When the (101) PdPb2 surface [#140] (9.1 Å thick film) is calculated with PBE, the specific surface energy is 0.49 J/m².